[r²SCAN ΔSCF on r²SCAN+rVV10 geometries] hydroxylated hexagonal La2O3(0001) surface at a coverage of 10.0 OH nm⁻², Si atom (in Cl2HSi; bonded to H and 2 Cl, and to O of the surface) of reacted SiHCl3 (split into Cl2HSi (on O) and Cl (on La)), surface concentration Γ = 0.83 nm⁻² (remark: not checked against measurements; one of several forms of this termination; the surface is metastable, as it has a lower form; other products may be lower): initial-state effect on the silicon 2p3/2 binding-energy shift with respect to Si bound to H and 3 Cl in gas-phase SiHCl3 = -2.11 eV